Simulation summary

With r²SCAN, we obtain for HgMgSb$_4$Si$_2$ (No. 82) an effective mass of electrons of 0.05 m0.